With r²SCAN+rVV10, we obtain for Rb4HBr2Cl (No. 10) a Rb 4p electron count per atom (filled states) of 6.0, a DOS-weighted average of E − E_VBM over occupied Rb 4p states of -10.30 eV, a H 1s electron count per atom (filled states) of 1.6, a DOS-weighted average of E − E_VBM over occupied H 1s states of -0.12 eV, a Br 4p electron count per atom (filled states) of 5.8 and a DOS-weighted average of E − E_VBM over occupied Br 4p states of -1.95 eV. Calculations on MnSbO4 (No. 109) with r²SCAN+U yield a Mn 3d electron count per atom (filled states) of 4.9, a Mn 3d-band center vs. EF (occupied states) of -4.08 eV, a Sb 5s electron count per atom (filled states) of 0.7, a Sb 5s-band center vs. EF (occupied states) of -9.59 eV, a Sb 5p electron count per atom (filled states) of 1.0 and a Sb 5p-band center vs. EF (occupied states) of -6.22 eV. Calculations on magnesium oxalate (MgC2O4) (No. 14) with HSE06 hybrid DFT yield a computed direct gap Eg^dir of 5.30 eV and a computed fundamental gap including spin–orbit effects of 5.30 eV. Calculations on Rb4GaBr5 (I4) with r²SCAN+rVV10 yield an EFG tensor eigenvalue Vzz for Rb of -1.23 ×10²¹ V/m², an electric field gradient asymmetry η at the rubidium nucleus of 0.78, a Rb quadrupolar coupling constant CQ (absolute value) of 3.96 MHz, a frequency of the uppermost Rb NQR line of 2.17 MHz, an EFG tensor eigenvalue Vzz for Ga of -4.97 ×10²¹ V/m² and an electric field gradient asymmetry η at the gallium nucleus of 0.00. With r2SCAN meta-GGA, we obtain for In2Ga5 (No. 12) a hyperbolic window width of 0.00 eV and an absorptive part ε2 of the interband dielectric function averaged from 800 to 2500 nm of 83. Calculations on Zr6CN3 (No. 146) with r2SCAN meta-GGA yield an average Bader volume of Zr of 15.7 Å³, an average Bader volume of C of 14.9 Å³ and an average Bader volume of N of 12.6 Å³. Calculations on Sc2MnGa3 (Fmmm) with r2SCAN meta-GGA yield a bulk resistivity times mean free path along the axis where the product is largest of 44.5 ×10⁻¹⁶ Ω m². Calculations on Y5PdAl4 (No. 123) with r2SCAN meta-GGA yield an electronic density of states at the Fermi level N(EF) of 0.34 per eV per atom. With r2SCAN meta-GGA, we obtain for Y2Cu3Zn (No. 8) an atomic volume of 18.1 Å³ per atom. With r²SCAN+U, we obtain for NiSeO2 (No. 6) a nearest-neighbour Se–O distance of 1.69 Å and a nearest-neighbour Ni–O distance of 1.90 Å. With r²SCAN+rVV10, we obtain for DyErGeCl2 (No. 156) a formation energy from the elements of -1.95 eV/atom. With r²SCAN+rVV10, we obtain for Sn3Te2Se (Immm) a volume-normalized absorption cross section of a small nanosphere in water (400–700 nm) of 8.5 μm²/μm³ and a volume-normalized absorption cross section of a small nanosphere in water (700–1350 nm) of 1.9 μm²/μm³. With r²SCAN+U, we obtain for KMgVF6 (No. 74) an atomic volume of 15.0 Å³ per atom. Calculations on Y2RhAl (P21/m) with r2SCAN meta-GGA yield an average Bader volume of Y of 17.7 Å³, an average Bader volume of Rh of 32.8 Å³ and an average Bader volume of Al of 25.3 Å³. With r²SCAN+rVV10 shifted to the HSE06 gap, we obtain for K3Tl2AgCl6 (No. 12) a refractive index at 589 nm for light polarized nearly perpendicular to the ab plane of 1.82, a refractive index at 589 nm for light polarized along b of 1.84 and a refractive index at 589 nm in a direction 3° from the a axis of 1.84. With r2SCAN meta-GGA, we obtain for BaHfZn4 (No. 191) a real relative permittivity (n² − k²) at 633 nm of 3.0 and an ε2 at 633 nm of 18.